Simulation summary

La2Au3ZnIn4 (P-4m2, #115) / DFT (r2SCAN) / per-atom electron population of the occupied La(5d) states 2.1 / occupied La 5d band center relative to the Fermi level -2.07 eV / per-atom electron population of the occupied La(4f) states 0.1 / occupied La 4f band center relative to the Fermi level -1.50 eV / per-atom electron population of the occupied Au(5d) states 9.6 / occupied Au 5d band center relative to the Fermi level -4.92 eV
Rb2PoCl6 (Fm-3m, #225) / r2SCAN+rVV10 / enthalpy of formation -1.64 eV per atom
Nb4AuC2O (P-6m2, #187) / DFT (r2SCAN) / N(EF) with SOC 0.40 per eV per atom
Ca3LaPd8 (R3m, #160) / DFT (r2SCAN) / per-atom electron population of the occupied La(5d) states 2.2 / occupied La 5d band center relative to the Fermi level -2.79 eV / per-atom electron population of the occupied La(4f) states 0.2 / occupied La 4f band center relative to the Fermi level -2.39 eV / per-atom electron population of the occupied Pd(4d) states 9.4 / occupied Pd 4d band center relative to the Fermi level -2.88 eV
Pb2SeS (R-3m, #166) / r2SCAN+rVV10 / hull distance 4 meV/atom / cohesive energy (E_coh) 3.66 eV per atom / density 7.91 g/cm3 / spin-orbit-corrected formation energy per atom -0.552 eV per atom
BaCa(SeO4)2 (R-3, #148) / DFT (r2SCAN) / compression modulus 48 GPa
Ag6RuCl12 (R-3, #148) / DFT (r2SCAN) / avg. spin mag. moment per Ru (own + induced) 1.99 μB
Zr9Mo4Co (P6_3/mmc, #194) / DFT (r2SCAN) / ρ × λ (worst axis) 28.0 ×10⁻¹⁶ Ω m²
Cs5AtCl4 (I4/m, #87) / r2SCAN+rVV10 / electron density-of-states effective mass 0.39 m₀ / conduction-band effective DOS at room temperature 6e+18 per cm³ / ΔE to next CB 0.99 eV / effective mass of holes 1.1 m₀ / hole DOS effective mass 5.9 m₀ / valence-band effective DOS at room temperature 3.6e+20 per cm³
NbFeIrZn (F-43m, #216) / r2SCAN with spin–orbit coupling / iron orbital moment m_orb for S ∥ c 0.073 μB / iridium orbital moment m_orb for S ∥ c 0.027 μB / orbital moment μL of Fe with magnetisation parallel to [110] 0.064 μB / orbital moment μL of Ir with magnetisation parallel to [110] 0.016 μB
Y2Au2Al (P4/mbm, #127) / DFT (r2SCAN) / shortest Au–Au bond length 2.86 Å / shortest Y–Au bond length 2.87 Å / shortest Au–Al bond length 2.97 Å
Sr4AsSe2 (Cmcm, #63) / r2SCAN+rVV10 / electron count per formula unit in the interstitial region 0.30